DFT results

YFe2Si2 (I4/mmm) was studied in DFT (PBEsol), where its volume equals 14.6 Å³ per atom.

ScHf₄N₅ (I4/m, No. 87) was studied in MACE-MPA-0 (machine-learned potential), where its volume equals 11.6 Å³ per atom.

Within optB88-vdW, Ti₃V₂Si₃ (P6₃/mcm, No. 193) is found to have a volume of 14.5 Å³ per atom.

InGa₃SbP₃ (R3m, No. 160) was studied in MACE-MPA-0 (machine-learned potential), where its volume equals 24.4 Å³ per atom.